First-principles data

K2Ge2Se3(001) [No. 12] by r2SCAN+rVV10 -> surface energy 0.2 J/m2
delta-SnAu by r2SCAN, with independent particles -> film's extinction coefficient k at 193 nm 1.75, film's refractive index n at 193 nm 0.95, thickness for an optical density of 3 at 193 nm 65 nm
NbTi2O [No. 4] by r2SCAN+rVV10 -> shear modulus 94 GPa, Young's modulus 242 GPa
Hg2SO4 [P2/c] by r2SCAN+rVV10 -> density 7.20 g/cm³, energy above competing phases -59 meV/atom, cohesive energy 3.36 eV/atom
Nd2LuGa5O12 [I-42d] by hybrid DFT (HSE06) (remark: 4f levels left out) -> calculated least direct gap 5.03 eV
CuBaGe [No. 194] by DFT (PBEsol) -> bulk modulus 52 GPa
cuprous aluminate (CuAlO2) [No. 166], temperature: 300 by Boltzmann equation in PET-MAD, on a structure that the potential relaxed and DFT didn't -> mean lattice thermal conductivity at 300 K by the Boltzmann equation in a learned potential 59.76 W/(m K), lattice thermal conductivity in its best direction at 300 K by the Boltzmann equation in a learned potential 77.26 W/(m K), lattice thermal conductivity in its worst direction at 300 K by the Boltzmann equation in a learned potential 51.00 W/(m K), ratio of the best direction's lattice thermal conductivity to the worst's at 300 K by the Boltzmann equation in a learned potential 1.51, mean lattice thermal conductivity with one isotope of each element at 300 K by the Boltzmann equation in a learned potential 60.82 W/(m K), mean width of the phonons, as a share of their frequency, at 300 K by the Boltzmann equation in a learned potential 1.18 %; vs lab value: thermal conductivity 3.5 W/(m K) (delafossite, 298 K, bulk material)
La2CaSi2S2 [No. 166] by DFT (r2SCAN) -> bulk modulus 73 GPa
MgCa3O [No. 221] by DFT (r2SCAN) -> phonon-limited resistivity at 300 K 16 μΩ cm
InIr2P(100) [No. 59] by DFT (r2SCAN) -> surface energy 1.5 J/m2
Ti2MoSi [Ama2], (110) surface by DFT (r2SCAN) -> surface energy 2.1 J/m2
Ti2CO(10-14) [No. 166] by DFT (r2SCAN) -> work function 2.7 eV
ZnIr5NiLi3(100) [No. 38], non-spin-polarized by DFT (r2SCAN) -> surface energy 1.6 J/m2
PbCs2Ge [No. 112] by r2SCANh -> calculated band gap 1.6 eV
Ti4C3 [No. 65] by DFT (r2SCAN) -> volume 12 Å³/atom
AlAuTi [No. 107] by DFT (r2SCAN) -> calculated band gap 0.0 eV
nitrogen trifluoride (NF3) [No. 205] by rev-vdW-DF2 -> energy of formation -0.5 eV/atom
La4O [No. 221] by r2SCAN+rVV10, with independent particles -> film's extinction coefficient k at 365 nm 2.58, film's refractive index n at 365 nm 0.91
Fe3Th4H22 [No. 215] by DFT (r2SCAN) -> energy of formation -0.4 eV/atom
ordered Hf0.875Ti0.125O2 [No. 1] by hybrid DFT (HSE06) -> lattice thermal conductivity along a at 300 K by the Boltzmann equation in HSE06 3.73 W/(m K), lattice thermal conductivity along b at 300 K by the Boltzmann equation in HSE06 3.69 W/(m K), lattice thermal conductivity along c at 300 K by the Boltzmann equation in HSE06 3.32 W/(m K), free path beyond which half of the heat is carried at 300 K by the Boltzmann equation in HSE06 24.3 nm, mean lattice thermal conductivity with one isotope of each element at 300 K by the Boltzmann equation in HSE06 3.52 W/(m K), share of the heat-carrying phonons' scattering that is by four-phonon collisions at 300 K by the Boltzmann equation in HSE06 6.7 %
ordered IrGa0.75Al0.25 [No. 123] by DFT (r2SCAN) -> net moment 0.0 μB/atom
Tl3Al5As8 [P-4] by r2SCAN+rVV10 -> bulk modulus 66 GPa
EuCaB12O8N8 [No. 5] by hybrid DFT (HSE06) (remark: the magnetic order is undecided) -> largest atomic moment 6.81 μB, magnetisation 0.26 T, lead of parallel spins over the best other order 0.0 meV per magnetic atom
ZrK2Sb2Se6 [No. 12], temperature: 600, bands: hse06, doping: 21 by Boltzmann transport with scattering in proportion to the density of states (r2SCAN's bands fitted to HSE06's, with spin-orbit coupling) -> Seebeck coefficient with 10²¹ electrons per cm³ at 600 K, with scattering in proportion to the density of states -113 μV/K, Seebeck coefficient with 10²¹ holes per cm³ at 600 K, with scattering in proportion to the density of states 53 μV/K
ordered Hg0.5Zn0.5As2 [No. 76], temperature: 600, bands: hse06, carriers: electrons, doping: 19 by phonons at Γ and the response to a field (r2SCAN+rVV10) -> static permittivity, as AMSET was given it 15.0, polar phonon's effective energy 12 meV
AgGeSbSe3 [No. 9] by HSEsol -> volume 24 Å³/atom
PaTlO3 [No. 221] by DFT (r2SCAN) -> net moment 0.0 μB/atom
CsK2Sb [Fm-3m] by an optimally tuned hybrid (PBE-based) -> tuned share of exact exchange at short range 31.5 %, spread of the Wannier function that it's tuned on 4.83 Å²
Zr5Al [P-6m2] by DFT (r2SCAN) -> net moment 0.0 μB/atom
double perovskite Cs2AgGaBr6 [Fm-3m] by TASK -> calculated band gap 1.1 eV
PaThSbTe [No. 129] by DFT (r2SCAN) -> net moment 0.0 μB/atom
Nowotny–Juza lithium zinc phosphide by DFT (r2SCAN) -> shear modulus 57 GPa, Young's modulus 135 GPa